Simulation summary

PET-OMAD-S (machine-learned potential) predicts that Sc2Cu2GeSn (#156) has a mean atomic volume of 17.2 Å³ per atom.
rVV10+SOC predicts that SrAsH (P21/m) (+1.6% biaxial strain in the (010) plane) has a mean atomic volume of 23.0 Å³ per atom.